DFT results

DFT (PBE) predicts that Sn$_{2}$Pd$_{4}$Si$_{3}$ (#38) (on the lattice of Pd4Ge2Si3) has a D(E) averaged from about 0.2 eV below to about 0.2 eV above E$_{F}$ of 0.388 states/eV per atom.
r2SCAN+rVV10 predicts that Si$_{5}$CGe$_{4}$ (#44) (+0.5% biaxial strain in the (001) plane) has a cell volume per atom of 18.6 Å^3/atom.
GFN1-xTB (tight binding) predicts that TaSi$_{3}$C$_{4}$ (#156) has a cell volume per atom of 11.9 Å^3/atom.
PET-MAD-S 1.6 (machine-learned potential) predicts that Zn$_{4}$MgSe$_{2}$Te$_{3}$ (#119) has an E$_{f}$ of -0.81 eV per atom.
r2SCAN+rVV10 gives Si$_{3}$GeSn$_{2}$ (#44) (+3% uniaxial strain along [010], other dimensions held) a D(E) averaged from about 0.2 eV below to about 0.2 eV above E$_{F}$ of 0.079 states/eV per atom.
PET-OMAD-S (machine-learned potential) predicts that Hf2TiMoSi4 (Pmmm) has a cell volume per atom of 15.6 Å^3/atom.
DFT (PBE) predicts that YGa3O6 (R3) (-3% biaxial strain in the (0001) plane) has a cell volume per atom of 10.7 Å^3/atom.
DFT (PBEsol) predicts that a sheet of ZnTeMoO6 has an ionisation energy of 7.85 eV.